Within hybrid DFT (HSE06), AgAu6Sc7O14 (space group No. 2) is found to have a computed band gap of 3.1 eV.
The (0001) surface of CsYS2 (space group R-3m) was studied in r²SCAN+rVV10, where its surface energy equals 0.6 J/m2.
Within DFT (r2SCAN), a (010)-oriented Li2BeSiSe4 surface (space group No. 7) is found to have a surface energy of 0.3 J/m2.
Na3Ba4AgTe4F4 (space group No. 111) was studied in r²SCAN+rVV10, where its bulk modulus equals 39 GPa.
Within hybrid DFT (HSE06), KBa2IrO6 (space group P21/c) is found to have a computed band gap of 1.2 eV.
NbMoTe4 (space group Pmn21) was studied in r²SCAN+D4, where its volume equals 26 Å³/atom.
Within DFT (r2SCAN), VBO4 (space group No. 14) is found to have a shear modulus of 18 GPa and a Young's modulus of 28 GPa.
La2AuAs4 (space group No. 6) was studied in DFT (r2SCAN), where its density equals 7.40 g/cm³, its energy above competing phases equals 62 meV/atom, its cohesive energy equals 4.26 eV/atom and its states at Fermi level equals 0.36 per eV per atom.